Computed values

Within PET-MAD-S 1.6 (machine-learned potential), LiPtIn2 (Fm-3m) (remark: without LO-TO splitting) is found to have a maximum zone-center phonon frequency (no LO-TO splitting) of 302 cm^-1.
Within Stillinger-Weber (force field), a 2D sheet of WS2 (tungsten(IV) sulfide) (uniaxially strained by +1.5% along a shortest lattice vector) is found to have a lowest ω_opt(Γ) (< 0 if imaginary) of 276.0 cm^-1.